Computed values

At the r2SCAN level, monoclinic Co2Cu3NiAl6 (space group Pm) (+3% uniaxial strain along [001]) shows a density of states N(E) averaged over approximately EF ± 0.4 eV of 0.358 states/eV per atom, an energy relative to the unstrained structure of 7.405 meV atom⁻¹ and a uniaxial stress (tension positive) of 6.700 GPa. According to PBEsol, cubic NiPtPdCu (space group F-43m) has an E_form of 0.0 eV per atom. According to PBEsol, Ir5Ga3 (space group Cmmm) (on the lattice of Co5Ga3) has a density of states N(E) averaged over approximately EF ± 0.2 eV of 0.450 states/eV per atom. At the r2SCAN level, orthorhombic Ca3GeO (space group Imma) (+1.5% uniaxial strain along [010]) shows an energy relative to the unstrained structure of 1.710 meV atom⁻¹ and a uniaxial stress (tension positive) of 1.729 GPa. According to rigid-ion Morse (force field), monoclinic gadolinium stannate (space group C2/m) has an arithmetic mean of the Voigt and Reuss shear moduli of 33.40 GPa, a modulus of elasticity (Hill average) of 89.37 GPa, a νH of 0.338, a vL (polycrystal) of 4.740 km s⁻¹, a polycrystalline shear wave velocity of 2.347 km s⁻¹ and a ΘD (elastic) of 307.9 K. According to r2SCAN, tetragonal NbCu8 (space group I4/mmm) (on the lattice of NbRh8) has a density of states N(E) averaged over approximately EF ± 0.2 eV of 0.681 states/eV per atom. According to r2SCAN, rhombohedral Al3S2 (space group R-3m) has a theoretical Eg of 0.0 eV. According to MN15-L, D019 Ni3Sn has a density of states N(E) averaged over approximately EF ± 0.2 eV of 0.529 states/eV per atom.